[LDA] Co3NiSi8 in Cmmm, neutral silicon-on-cobalt antisite (site 2 of 2), 24-atom cell, from the pure elements (remark: doubtful: it includes the strain energy of another functional's geometry): defect formation energy = 2.67 eV
[PET-OMat-S (machine-learned potential)] Mo2SeTe3 in P3m1, neutral molybdenum-on-tellurium antisite (site 3 of 3), 24-atom cell, from the pure elements (remark: doubtful: it includes the strain energy of another functional's geometry): defect formation energy = 4.00 eV
[PBE+D3(BJ)] Hf2ZrS6 in P-3m1, neutral zirconium vacancy defect, 36-atom cell, from the pure elements: defect formation energy = 9.30 eV
[PET-MAD-S 1.6 (machine-learned potential)] TaSi2 in P3212, neutral N interstitial, 27-atom cell, Si-rich: defect formation energy = 1.45 eV